Task: estimate the r²SCAN+rVV10 result for Cmc21 Si2N2O(110) on Fm-3m HfN(100) (remark: this method missed its lab check).
Answer: cross-plane DC dielectric constant of the film 5.93

Q: What does r²SCAN+rVV10 give for GaSe monolayer covered by hexagonal BN(0001) (remark: this method missed its lab check)?
A: The ion-clamped dielectric constant of the film perpendicular to its plane is 2.73.

Q: What does r²SCAN+rVV10 with HSE06 band edges give for cubic V3Sb(110)/tetragonal BaTiO3(110) (remark: this method failed a lab check: a barrier's change between two metals on one substrate)?
A: The Schottky barrier Φ_n is 0.04 eV and the Schottky barrier Φ_p is 3.24 eV.

Q: What does DFT-r2SCAN give for Ta2Co on InAlP2(001)?
A: The energy per unit interface area is 0.26 J m⁻².

Q: What does DFT-HSE06 give for Sn in place of Ga or In at the interface of In0.25Ga0.75N on GaN(0001) (2.85×10¹⁴ per cm²)?
A: The dopant energy on the Ga sublattice deep inside GaN, relative to the primary interface site is 0.27 eV, the ΔE vs. main interface site (Ga site, GaN atomic layer 1) is 0.01 eV, the substitutional impurity energy on the indium site in the second atomic plane of In0.25Ga0.75N, referenced to the principal interface site is 0.00 eV and the dopant energy on the In sublattice deep inside In0.25Ga0.75N, relative to the primary interface site is 0.01 eV.

Q: What does r²SCAN with HSE06 band edges give for Ir3Ta on a-Al2O3 (remark: a learned potential made the glass; doubtful)?
A: The Schottky barrier Φ_p is 3.611 eV.

Q: What does r²SCAN+rVV10 give for orthorhombic YAlO3(110) covered by monoclinic NbAs2(10-1)?
A: The shortest nearest-neighbor distance across the interface is 1.94 Å and the interfacial dipole shift is 1.23 eV.

Task: estimate the r²SCAN+rVV10 result for a film of Ir(001) on Ti-terminated CaTiO3(010) (remark: this method failed a lab check: a work of adhesion's change between two substrates).
Answer: interfacial work of separation 2.31 J m⁻², adhesion work (no more than twice the surface energy of the metal) 2.31 J m⁻² and Young's contact angle 110 °

Task: estimate the r²SCAN with HSE06 band edges result for a WB2 contact to InAs(110) (remark: this method failed its lab check).
Answer: Schottky barrier Φ_n -0.41 eV and Schottky barrier Φ_p 0.66 eV

Task: estimate the r²SCAN+rVV10 result for Ima2 Sr2In2O5(100) on P63mc BeO(10-10).
Answer: interfacial work of separation 1.05 J m⁻², shortest nearest-neighbor distance across the interface 1.55 Å and interfacial dipole shift 1.00 eV

Q: What does r²SCAN+rVV10 give for Mo0.5W0.5S2 on WTeS?
A: The areal binding energy is 17.95 meV/Å², the interlayer spacing is 3.379 Å and the dipole-induced potential step at the interface is -0.026 eV.

Q: What does r²SCAN with HSE06 band edges give for HfSn on ZnSe(001) (remark: this method failed its lab check)?
A: The Schottky barrier Φ_n is 0.72 eV and the Schottky barrier Φ_p is 1.57 eV.

Task: estimate the r²SCAN with HSE06 band edges result for a MoNi3 contact to β-Ga2O3(100) (remark: this method failed its lab check).
Answer: Schottky barrier Φ_n 0.50 eV and Schottky barrier Φ_p 3.69 eV

Task: estimate the r²SCAN+rVV10 result for F-43m ZnSe(100) on P-4m2 AlGaAs2(001) [zincblende (100)], fit 4 (remark: not checked against measurements).
Answer: band offset VBM(ZnSe) − VBM(AlGaAs2) -0.31 eV and band offset CBM(ZnSe) − CBM(AlGaAs2) 0.10 eV

Task: estimate the r²SCAN with HSE06 band edges result for Cu3Ca on a-SiO2 (remark: a learned potential made the glass; doubtful).
Answer: Schottky barrier Φ_p 6.028 eV

Task: estimate the r²SCAN+rVV10 result for P213 CoSi(111) on Cmcm BaPdS2(110).
Answer: shortest nearest-neighbor distance across the interface 2.17 Å and interfacial dipole shift 1.94 eV